DFT results

With DFT (r2SCAN), we obtain for TiPd4 [I4/m, #87] (remark: without LO-TO splitting) a highest optical phonon frequency at Γ of 195 cm⁻¹.
With DFT-PBEsol, we obtain for Ge5C [I-4m2, #119] (remark: without LO-TO splitting) a highest optical phonon frequency at Γ of 509 cm⁻¹.
With DFT (r2SCAN), we obtain for AgAlSe2 [R-3m] (remark: without LO-TO splitting) a highest optical phonon frequency at Γ of 347 cm⁻¹.
With hybrid DFT (HSE06), we obtain for Y2PtAg [Fm-3m, #225] (remark: doubtful: it includes the strain energy of another functional's geometry) a formation enthalpy of -0.9 eV per atom.
Calculations on RuCu2Al2 [P3m1, #156] with PET-MAD-S 1.6 (machine-learned potential) (remark: without LO-TO splitting) yield a highest optical phonon frequency at Γ of 381 cm⁻¹.
With DSH, we obtain for Rb2LiYI6 [Fm-3m, #225] (at the lattice parameters of Cs2LiYI6) a calculated band-gap energy of 5.4 eV.
With HSE12s, we obtain for Ga5PAs2Sb2 [Imm2, #44] a longitudinal wave velocity of the polycrystalline aggregate of 4.926 km s⁻¹, a speed of sound (shear waves, polycrystal) of 2.915 km s⁻¹ and an elastic-constant Debye temperature TD of 330.4 K.
Calculations on TiNiPd2 [P4/mmm] (at 3 GPa) with r2SCAN+rVV10 yield a mean atomic volume of 13 Å³/atom.
Calculations on ScHfCu4 [P4/mmm, #123] with PET-MAD-S 1.6 (machine-learned potential) yield an elastic constant C44 of 46.29 GPa and a ν_VRH of 0.346.
Calculations on RuPt2Ag [P4/mmm] with hybrid DFT (HSE06) (remark: doubtful: it includes the strain energy of another functional's geometry) yield a formation enthalpy of 0.0 eV per atom.
Calculations on Zn3GaAlO6 [R3m, #160] with DFT-PBEsol (remark: without LO-TO splitting) yield a highest optical phonon frequency at Γ of 700 cm⁻¹.
Calculations on Pb2SnNbO6 [R3m, #160] with SevenNet-l3i5 (machine-learned potential) (remark: without LO-TO splitting) yield a highest optical phonon frequency at Γ of 693 cm⁻¹.
With hybrid DFT (HSE06), we obtain for ZnHfN2 [I-42d, #122] a calculated Eg (direct) of 3.810 eV.
With AM05, we obtain for Cd3HgSe2STe [Cm, #8] a formation enthalpy of -0.4 eV per atom.
With DFT (LDA), we obtain for Rb2KAt3 [P-3m1, #164] a mh* (harmonic average over directions) of 0.718 m₀, a Hill-averaged shear modulus GH of 6.29 GPa, a polycrystalline Young's modulus (Hill) of 16.36 GPa, an elastic constant C11 of 21.83 GPa and an elastic constant C12 of 7.22 GPa.
Calculations on Zr2V3Cr [R-3m, #166] with DFT (LDA) yield a DOS within ~0.2 eV of EF of 1.413 states/eV per atom.